Compound, Space group, Method, a [angstrom], b [angstrom], c-axis length [angstrom], Calculated density [g cm⁻³], Average nearest-neighbor distance [angstrom], Lattice angle β of the conventional cell [degrees]
monoclinic GeSi2N4, Pm, GGA-PBEsol, 7.739, 2.967, 7.768, 3.961, 1.749, 119.7